First-principles data

Compound; Space group; System; Functional; Highest spin moment of any atom [Bohr magnetons]
GeSi₂N₄; Pm; neutral nitrogen vacancy (site 2 of 8), 28-atom host supercell; PBE; 0.198
cubic BaF₂; Fm3̄m; neutral fluorine vacancy, 24-atom host supercell; PBE; 0.028